Simulation summary

Task: estimate the HSE06 hybrid DFT result for a neutral tungsten monovacancy (next to 5 V and 9 W) in V3W5 in P4/mmm (32-atom supercell, V-rich conditions) (remark: doubtful: it includes the strain energy of another functional's geometry).
Answer: E_f 4.4 eV